DFT results

formula, space group, system, theory, remark, relative energy vs. the I-4 ordering with 100% heteroatomic pairs [meV/atom]
KGaGeO4, No. 5, -, hybrid DFT (HSE06), doubtful: it includes the strain energy of another functional's geometry, 27.63
BeNaAgSiSe4, No. 82, ordered I-4 structure with 33% unlike-atom pairs, DFT (PBEsol), -, 82.22